Calculated properties

Within HSE06@PBE, Ge7Si in C2/m ((001)-plane biaxial strain: +1%, cell clamped out of plane) is found to have a theoretical energy gap of 0.7 eV. TaNb4N5 in C2/m (at 15 gigapascals) was studied in GGA-PBEsol, where its N(E) within ~0.2 eV of E_F equals 0.391 states/eV per atom. Within r²SCAN, HfZrSi2O8 in P2 is found to have a volumetric mass density of 5.652 g/cc, a mean nearest-neighbour distance of 1.808 Å, a cell length a of 5.268 Å, a unit-cell parameter b of 5.332 Å, a lattice parameter c of 5.346 Å and an interaxial angle β in the conventional cell of 117.4 °. Within PBE+D3(BJ), thortveitite-type Mg2As2O7 is found to have a theoretical energy gap of 3.2 eV. A sheet of MoSeTe was studied in GGA-PBE (remark: doubtful), where its ionization potential equals 4.8 eV. Within DFT-LDA, brucite-type CdH2O2 is found to have an orientationally averaged effective hole mass (harmonic average) of 1.027 m₀, a Voigt–Reuss–Hill shear modulus of 27.65 GPa, an isotropic Young's modulus in the Voigt–Reuss–Hill (VRH) scheme of 72.66 GPa, a second-order elastic constant C11 of 132.4 GPa and a second-order elastic constant C12 of 68.22 GPa. Within MACE-MPA-0 (machine-learned potential), Zr2InB in P63/mmc is found to have a heat of formation of -0.5 eV atom⁻¹. Within r²SCAN, Ta3VO10 in Pm (+3% biaxial strain in the (001) plane, other dimensions held) (remark: doubtful) is found to have an orientationally averaged effective hole mass (harmonic average) of 2.895 m₀. Within HSE06@PBE, In2Al2S3Se in Pm (+1.5% isotropic strain within the (010) plane) is found to have a theoretical E_g (direct) of 2.717 eV. Within GFN1-xTB (tight binding), Ru9Pt in P-6m2 (at 1.5 gigapascals) is found to have a cell volume per atom of 14 Å3/atom. BaSr3 in Fm-3m was studied in GGA-PBEsol, where its cell length a equals 9.481 Å, its volumetric mass density equals 3.119 g/cc and its mean nearest-neighbour distance equals 4.105 Å. Nb2C in Fd-3m was studied in GGA-PBE (remark: doubtful: it includes the strain energy of another functional's geometry), where its heat of formation equals -0.4 eV atom⁻¹. In experiments on Nb2C (phase not stated), the formation enthalpy is -45.4 kcal/mol (298 K).